Computed values

Al self-diffusion along the Σ19 (331)[1-10] symmetric tilt grain boundary in fcc Al / r2SCAN (remark: this method missed its lab check) / formation energy of the Al vacancy: 0.56 eV / formation energy of the Al self-interstitial: 0.50 eV